Simulation summary

The S-Fe pair (S_O–Fe_Ga) in beta-Ga2O3 was studied in r2SCAN (remark: Fe_Ga–S_O(+5) may not be converged; the host may rearrange around Fe_Ga–S_O(+5); S_O(+4) may not be converged; the host may rearrange around S_O(+4)), where its complex binding energy for (Fe_Ga–S_O)^{•••••} from Fe_Ga^{•} + S_O^{••••} (positive means attraction) equals -0.71 eV.
Ga on Al's site next to Ti on Al's site in α-Al2O3 in R-3c was studied in PBE0, where its complex binding energy for (Ga_Al–Ti_Al)^{•} from Ga_Al^{×} + Ti_Al^{•} (positive means attraction) equals 0.05 eV, its complex binding energy for (Ga_Al–Ti_Al)^{×} from Ga_Al^{×} + Ti_Al^{×} (positive means attraction) equals 0.04 eV and its complex binding energy for (Ga_Al–Ti_Al)′ from Ga_Al^{×} + Ti_Al′ (positive means attraction) equals 0.03 eV.
Within HSE06, N on O's site next to a vacancy of Mg in MgO in Fm-3m (remark: N_O–v_Mg(+3) can rearrange into a lower defect; N_O–v_Mg can rearrange into a lower defect) is found to have a complex binding energy for (N_O–V_Mg)^{•••} from N_O^{•••} + V_Mg^{×} (positive means attraction) of 5.13 eV.
Within r2SCAN, the Sr-In pair (Sr_Hf–In_Hf) in monoclinic HfO2 (remark: the host may rearrange around In_Hf–Sr_Hf(-1); the host may rearrange around Sr_Hf(0)) is found to have a complex binding energy for (In_Hf–Sr_Hf)′ from In_Hf′ + Sr_Hf^{×} (positive means attraction) of 0.60 eV.
Within HSE06, the O-P pair (O_i–P_Si) in β-Si3N4 (remark: the host may rearrange around O_i(-2)) is found to have a complex binding energy for Fermi energy at mid-gap (positive means attraction) of 1.90 eV.
Al on Hf's site next to Ti on Hf's site in HfZrO4 in Pc (an ordered alloy) was studied in r2SCAN (remark: Al_Hf–Ti_Hf(+1) can rearrange into a lower defect; Al_Hf–Ti_Hf can rearrange into a lower defect; the host may rearrange around Al_Hf–Ti_Hf(+1)), where its complex binding energy for (Al_Hf–Ti_Hf)^{•} from Al_Hf^{×} + Ti_Hf^{•} (positive means attraction) equals 0.24 eV.
Within r2SCAN, C on O's site next to Cl on O's site in monoclinic ZrO2 in P21/c (remark: a level of C_O–Cl_O may be missing) is found to have a complex binding energy for (C_O–Cl_O)^{••••} from C_O^{•••} + Cl_O^{•} (positive means attraction) of -0.16 eV, a complex binding energy for (C_O–Cl_O)^{•••} from C_O^{••} + Cl_O^{•} (positive means attraction) of 0.22 eV, a complex binding energy for (C_O–Cl_O)′ from C_O′′ + Cl_O^{•} (positive means attraction) of 0.55 eV and a complex binding energy for (C_O–Cl_O)′′ from C_O′′ + Cl_O^{×} (positive means attraction) of 0.35 eV.
Within HSE06, Al on Zn's site next to N on Te's site in ZnTe in F-43m is found to have a complex binding energy for (Al_Zn–N_Te)^{×} from Al_Zn^{•} + N_Te′ (positive means attraction) of 0.89 eV.
As on Si's site next to a vacancy of Si in 4H-SiC in P63mc was studied in r2SCAN (remark: As_Si–v_Si(0) can rearrange into a lower defect; As_Si–v_Si can rearrange into a lower defect; v_Si can rearrange into a lower defect), where its complex binding energy for (As_Si–V_Si)^{×} from As_Si^{•} + V_Si′ (positive means attraction) equals 0.51 eV.
Within HSE06, the O-Si pair (O_i–Si_Ge) in diamond-cubic Ge is found to have a complex binding energy for Fermi energy at the valence band edge (positive means attraction) of 0.94 eV, a complex binding energy for Fermi energy at mid-gap (positive means attraction) of 0.94 eV, a complex binding energy for Fermi energy at the conduction band edge (positive means attraction) of 0.94 eV and a complex binding energy for neutral pair from neutral constituents (positive means attraction) of 0.94 eV.
K on Sn's site next to interstitial H in α-SnO in P4/nmm was studied in r2SCAN, where its complex binding energy for (K_Sn–H_i)^{×} from K_Sn′ + H_i^{•} (positive means attraction) equals 0.59 eV.
The Li-Ca pair (Li_i–Ca_Ga) in wurtzite GaN in P63mc was studied in HSE06, where its complex binding energy for (Ca_Ga–Li_i)^{•} from Ca_Ga^{×} + Li_i^{•} (positive means attraction) equals 0.31 eV and its complex binding energy for (Ca_Ga–Li_i)^{×} from Ca_Ga′ + Li_i^{•} (positive means attraction) equals 0.52 eV.
Within r2SCAN, the F-B pair (F_O–B_Be) in wurtzite BeO (remark: B_Be–F_O(-3) can rearrange into a lower defect; B_Be–F_O can rearrange into a lower defect) is found to have a complex binding energy for (B_Be–F_O)′′′ from B_Be′′ + F_O′ (positive means attraction) of 2.88 eV.
Within PBE0, the vacancy-Be pair (V_N–Be_B) in cubic BN (remark: v_N can rearrange into a lower defect) is found to have a complex binding energy for (Be_B–V_N)^{••} from Be_B′ + V_N^{•••} (positive means attraction) of 2.52 eV, a complex binding energy for (Be_B–V_N)^{•} from Be_B′ + V_N^{••} (positive means attraction) of 1.98 eV, a complex binding energy for (Be_B–V_N)^{×} from Be_B′ + V_N^{•} (positive means attraction) of 1.44 eV and a complex binding energy for (Be_B–V_N)′ from Be_B′ + V_N^{×} (positive means attraction) of 0.90 eV.
The H-Y pair (H_i–Y_Ti) in anatase TiO2 was studied in HSE06, where its complex binding energy for Fermi energy at mid-gap (positive means attraction) equals 0.41 eV, its complex binding energy for Fermi energy at the conduction band edge (positive means attraction) equals 0.41 eV and its complex binding energy for neutral pair from neutral constituents (positive means attraction) equals 3.11 eV.
The Li-C pair (Li_Al–C_N) in w-AlN was studied in r2SCAN (remark: C_N–Li_Al can rearrange into a lower defect), where its complex binding energy for (C_N–Li_Al)′ from C_N^{×} + Li_Al′ (positive means attraction) equals 1.05 eV, its complex binding energy for (C_N–Li_Al)′′ from C_N′ + Li_Al′ (positive means attraction) equals 0.54 eV and its complex binding energy for (C_N–Li_Al)′′′ from C_N′ + Li_Al′′ (positive means attraction) equals -1.63 eV.
Within HSE06, the vacancy-N pair (V_In–N_O) in InGaZnO4 in P2/m (an ordered alloy) is found to have a complex binding energy for Fermi energy at the conduction band edge (positive means attraction) of -1.06 eV.
Ga on Si's site next to Ge on Si's site in alpha-quartz SiO2 in P3221 was studied in r2SCAN, where its complex binding energy for (Ga_Si–Ge_Si)^{×} from Ga_Si^{×} + Ge_Si^{×} (positive means attraction) equals 0.03 eV.
The vacancy-Al pair (V_Zn–Al_Zn) in wurtzite ZnO was studied in HSE06, where its complex binding energy for (Al_Zn–V_Zn)^{•} from Al_Zn^{•} + V_Zn^{×} (positive means attraction) equals 0.46 eV, its complex binding energy for (Al_Zn–V_Zn)^{×} from Al_Zn^{•} + V_Zn′ (positive means attraction) equals 0.81 eV and its complex binding energy for (Al_Zn–V_Zn)′ from Al_Zn^{•} + V_Zn′′ (positive means attraction) equals 1.14 eV.
Al on In's site next to W on In's site in bixbyite In2O3 in Ia-3 was studied in r2SCAN, where its complex binding energy for (Al_In–W_In)^{•••} from Al_In^{×} + W_In^{•••} (positive means attraction) equals 0.16 eV.
Within r2SCAN, the H-H pair (H_i–H_i) in zinc blende CdTe in F-43m is found to have a complex binding energy for (H_i–H_i)^{×} from H_i′ + H_i^{•} (positive means attraction) of 2.62 eV.
Within HSE06, the Si-S pair (Si_i–S_Si) in Si-I (remark: S_Si–Si_i(0) has rearranged away from the named sites) is found to have a complex binding energy for Fermi energy at the valence band edge (positive means attraction) of 1.45 eV, a complex binding energy for Fermi energy at mid-gap (positive means attraction) of 3.71 eV, a complex binding energy for Fermi energy at the conduction band edge (positive means attraction) of 4.16 eV and a complex binding energy for neutral pair from neutral constituents (positive means attraction) of 4.21 eV.
Within r2SCAN, As on Ga's site next to S on As's site in zinc-blende GaAs in F-43m is found to have a complex binding energy for (As_Ga–S_As)^{•} from As_Ga^{×} + S_As^{•} (positive means attraction) of 0.83 eV.
The In-Al pair (In_Zn–Al_Zn) in cubic ZnSe was studied in HSE06, where its complex binding energy for Fermi energy at the valence band edge (positive means attraction) equals -0.38 eV, its complex binding energy for Fermi energy at mid-gap (positive means attraction) equals -0.38 eV, its complex binding energy for Fermi energy at the conduction band edge (positive means attraction) equals 0.07 eV and its complex binding energy for neutral pair from neutral constituents (positive means attraction) equals 0.07 eV.
The In-Al pair (In_Sn–Al_Sn) in rutile SnO2 in P42/mnm was studied in HSE06 (remark: Al_Sn–In_Sn(+2) can rearrange into a lower defect; the host may rearrange around Al_Sn–In_Sn(+2)), where its complex binding energy for (Al_Sn–In_Sn)^{••} from Al_Sn^{•} + In_Sn^{•} (positive means attraction) equals 0.85 eV.
The H-vacancy pair (H_i–V_Si) in zircon-type ZrSiO4 was studied in HSE06 (remark: the host may rearrange around v_Si–H_i(+1); v_Si(0) can rearrange into a lower defect; the host may rearrange around v_Si(0); v_Si can rearrange into a lower defect), where its complex binding energy for Fermi energy at the valence band edge (positive means attraction) equals 2.17 eV.
Within HSE06, the Si-Ge pair (Si_Y–Ge_Y) in cubic Y2O3 in Ia-3 is found to have a complex binding energy for (Ge_Y–Si_Y)^{•••} from Ge_Y^{•} + Si_Y^{••} (positive means attraction) of 0.41 eV, a complex binding energy for (Ge_Y–Si_Y)^{••} from Ge_Y^{•} + Si_Y^{•} (positive means attraction) of 0.54 eV, a complex binding energy for (Ge_Y–Si_Y)^{×} from Ge_Y′ + Si_Y^{•} (positive means attraction) of 1.23 eV and a complex binding energy for (Ge_Y–Si_Y)′′ from Ge_Y′ + Si_Y′ (positive means attraction) of 0.69 eV.
Within HSE06, the vacancy-Te pair (V_As–Te_As) in CuAu-I ordered InGaAs2 in P-4m2 (an ordered alloy) is found to have a complex binding energy for (Te_As–V_As)^{••} from Te_As^{•} + V_As^{•} (positive means attraction) of -0.01 eV and a complex binding energy for (Te_As–V_As)^{×} from Te_As^{•} + V_As^{•} + 2 e⁻ (positive means attraction) of 0.06 eV.